formula & space group & theory & mean Bader charge on barium atoms [e] & mean Bader charge on calcium atoms [e] & mean Bader charge on iridium atoms [e] & mean Bader charge on oxygen atoms [e] \\
\hline
Ba3CaIrO6 & R-3c & r2SCAN meta-GGA & 1.53 & 1.51 & 1.59 & -1.28 \\